Computed values

- P-doped Mo Σ5(310) GB (interstitial site 1): PET-MAD (a learned potential) per-defect segregation energy -2.11 eV, excess volume ΔV/A 0.766 Å
- a (10-11) grain boundary in Ru with B in hole 1 and B for its roomy atom: PET-MAD (a learned potential) per-defect segregation energy -0.637 eV, excess volume ΔV/A 1.22 Å
- O-doped Cu Σ3(112) grain boundary (interstitial sites 1 and 2 both occupied): PET-MAD (a learned potential) per-defect segregation energy -0.847 eV, specific grain-boundary energy -1.08 J m-2, excess volume ΔV/A 0.994 Å
- a Σ5(310) grain boundary in W with S in hole 1: PET-MAD (a learned potential) per-defect segregation energy -3.13 eV, excess volume ΔV/A 0.746 Å
- Σ5 (100) twist grain boundary in Cu (structure 2) with a vacancy at the tight site in a 3-fold supercell: r²SCAN per-defect segregation energy -0.22 eV, specific grain-boundary energy 1.19 J m-2, excess volume ΔV/A 0.500 Å
- Σ3(112) Ir grain boundary co-doped with H (interstitial site 2) and Si (spacious substitutional site): PET-MAD (a learned potential) per-defect segregation energy -0.217 eV, excess volume ΔV/A 1.28 Å
- Ru(11-23) GB with O_i at site 1: r²SCAN per-defect segregation energy -1.87 eV, specific grain-boundary energy 0.784 J m-2, excess volume ΔV/A 0.446 Å, RA 0.663 fΩ m²
- a Σ13(320) grain boundary in Mo with S in hole 1: PET-MAD (a learned potential) per-defect segregation energy -2.08 eV, excess volume ΔV/A 0.418 Å